Computed values

monoclinic SnPt2Sr2 (C2/c) by SevenNet-l3i5 (machine-learned potential) (remark: without LO-TO splitting) => highest optical phonon frequency at Γ 149 1/cm
BiSeI (P21/m), sheet, 3 layers by r2SCAN+D3(BJ) => hole conductivity effective mass (directional harmonic mean) 1.975 m_0
triclinic AlIn3Se3S (P1) by rev-vdW-DF2 => average volume per atom 28 Å³/atom
monoclinic CrScNa2Se4 (P2/m), point defect Co_Cr, 1 in 4 by HSE => total spin magnetic moment of the cell 9 μ_B, max. atomic spin moment m_s 3.183 μ_B
monoclinic GaMg2Ge (P2_1/m), (010)-oriented surface, 6.0 Å film by r2SCAN+SOC => WF 4.1 eV
Zn2WMoN4 (P-6m2), (11-20) surface, 7.2 Å film by rev-vdW-DF2 (remark: doubtful) => WF 4.3 eV
BiCrF6 (R-3), neutral Bi-on-Cr antisite, 32-atom cell, from the pure elements by GGA-PBEsol => energy of formation 1.4 eV
trigonal MoN (P3m1), point defect Co_Mo, 1 in 18 by HSE => density of states N(E) averaged over approximately E_F ± 0.4 eV 0.405 states/eV per atom
rhombohedral Al2S3 (R-3c) by PET-MAD-S 1.6 (machine-learned potential) => average volume per atom 17 Å³/atom
orthorhombic CrCoP2 (Pmc2_1) by GGA-PBEsol => K_0 207 GPa
rhombohedral CaGe2As2 (R-3m), atomically thin sheet, 1 layer by r2SCAN+rVV10 => electron affinity 3.7 eV
ZrNb7Ni (Imm2) by HSE => average volume per atom 18 Å³/atom